Computed values

Q: What does HSE06 give for Zn substituting for Ga (site 1 of 3) in Y2Cu3InGa4 [C222] (1 in 12)?
A: The substitution energy E$_{sub}$ is 0.54 eV.

Q: What does TM give for a Re-for-Ge substitution in A15 GeV$_{3}$ (1 in 8) (remark: doubtful: it includes the strain energy of another functional's geometry)?
A: The substitution energy E$_{sub}$ is 0.72 eV.

Q: What does GAM give for a Sr-for-Ca substitution (14-fold site) in hexagonal As$_{3}$Ca$_{5}$ [P6$_{3}$/mcm] (1 in 20) (remark: doubtful: it includes the strain energy of another functional's geometry)?
A: The substitution energy E$_{sub}$ is 0.17 eV.

Q: What does PET-MAD-S 1.6 (machine-learned potential) give for Hf substituting for Nb in TiNbAl2 [P4/mmm] (1 in 8)?
A: The substitution energy E$_{sub}$ is -0.06 eV.

Q: What does SevenNet-l3i5 (machine-learned potential) give for a S-for-F substitution (2-fold site) in monoclinic F$_{8}$SiZn$_{2}$ [C2/m] (1 in 24)?
A: The substitution energy E$_{sub}$ is 5.19 eV.

Task: estimate the r2SCAN result for a Pt-for-Ag substitution in cubic AgBiCu$_{4}$ [F$\bar{4}$3m] (1 in 4) (remark: doubtful).
Answer: substitution energy E$_{sub}$ -0.27 eV

Task: estimate the AM05 result for a Mo-for-Zr substitution in hexagonal SZr$_{2}$ [P6$_{3}$/mmc] (1 in 16) (remark: doubtful: it includes the strain energy of another functional's geometry).
Answer: substitution energy E$_{sub}$ 1.96 eV

Task: estimate the PET-MAD-S 1.6 (machine-learned potential) result for a Ga-for-Ge substitution (5-fold site) in monoclinic Ge$_{4}$La$_{3}$Pd$_{4}$ [C2/m] (1 in 12).
Answer: substitution energy E$_{sub}$ 0.12 eV

Q: What does SevenNet-0 (machine-learned potential) give for a Cl-for-O substitution in spinel Cu$_{2}$GeO$_{4}$ [I4$_{1}$/amd] (1 in 16) (remark: doubtful: it relaxed to a cell whose proportions differ from the given one's by over 8%)?
A: The substitution energy E$_{sub}$ is 1.23 eV.

Task: estimate the PET-OMat-S (machine-learned potential) result for an In-for-Au substitution in tetragonal AuCa$_{2}$Cu$_{3}$Ge$_{4}$ [P$\bar{4}$m2] (1 in 4).
Answer: substitution energy E$_{sub}$ 0.59 eV

Q: What does r2SCAN give for a Ta-for-Ag substitution in orthorhombic silver aluminate (1 in 8) (remark: doubtful: it includes the strain energy of another functional's geometry)?
A: The substitution energy E$_{sub}$ is 1.12 eV.

Task: estimate the r²SCAN+SOC result for a B-for-Te substitution in tetragonal Nb$_{5}$Te$_{4}$ [I4/m] (1 in 12).
Answer: substitution energy E$_{sub}$ 1.13 eV

Q: What does r²SCAN+SOC give for V substituting for Ir in L12 TiIr3 [Pm-3m] (1 in 24) (remark: doubtful: it includes the strain energy of another functional's geometry)?
A: The substitution energy E$_{sub}$ is 0.41 eV.

Q: What does r2SCAN give for substitutional Ti in bcc gold (1 in 32) (remark: doubtful: it includes the strain energy of another functional's geometry)?
A: The substitution energy E$_{sub}$ is -1.01 eV.

Q: What does r2SCAN give for a P-for-B substitution (7-fold site) in rhombohedral B$_{4}$Ni [R$\bar{3}$m] (1 in 52)?
A: The substitution energy E$_{sub}$ is 1.91 eV.

Q: What does r2SCAN give for a Cu-for-Zn substitution (next to 4 Te) in tetragonal HgSeTeZn [P$\bar{4}$m2] (1 in 8)?
A: The substitution energy E$_{sub}$ is 1.04 eV.